{"compound": "Ru(0001)-(2×2) with 0.25 ML of O in hcp sites", "system": "Br atom (bonded to 3 Ru of the surface) of adsorbed atomic Br, coverage 0.99 per nm²", "method": "r2SCAN ΔSCF on r2SCAN+rVV10 geometries", "Br 3d5/2 core-level binding energy relative to E_F (calibrated against one experimental peak) [eV]": 69.11}
{"compound": "O vacancy with 2 added H atoms near the amorphous SiO2/amorphous InGaZnO4 interface", "system": "0.7 Å into the amorphous InGaZnO4 from interface 2", "method": "hybrid DFT (HSE06)", "remark": "one site in one model; not checked against measurements", "binding energy of 2 H relative to free atoms (positive = bound), in charge state 0 before and after [eV]": 5.36}
{"compound": "α-cristobalite SiO2(101) with 4.9 single silanols per nm²", "system": "O atom (in C2H6InO3; bonded to H and O; accepting 2 H bonds from O, donating an H bond to O) of the adsorbed product of the step O-InMe2* + O3 → O-InMe(CH2-OOOH)* (earlier: InMe3 binds at O-H and loses Me as CH4), coverage 0.61 per nm²", "method": "PBEsol ΔSCF on r2SCAN+rVV10 geometries", "remark": "its lab check passed, but had no case like this; the product may have lower forms", "O 1s XPS peak position on a binding-energy scale zeroed at the adsorbate-free surface's vacuum level and calibrated with one measured line [eV]": 538.75, "ΔE_B(O 1s) relative to the substrate line [eV]": 0.80}
{"compound": "(Gd, Ti)-codoped Pbcn HfO2 with 12.5% Gd and 6.25% Ti on the cation sublattice and 3.12% compensating vacancies on the O sublattice", "system": "stress-free, one quasi-random Hf26Gd4Ti2O62 cell", "method": "DFT (r2SCAN)", "remark": "not checked against measurements; 4f levels left out", "calculated E_gap (counting any defect levels) [eV]": 3.69}